Q: What does r2SCAN on HSE06 geometries give for a nearest-neighbor Zn(Si)–As(Si) pair in c-silicon (charge 0, spin 1/2, about Cs symmetry, nucleus: Si with 4 Si at 2.36 to 2.37 Å, 2.36 Å from the atom with the most spin, mean of 2 alike)?
A: The ∫(ρ↑ − ρ↓) dV over the atom's Voronoi cell is 0.035 electrons.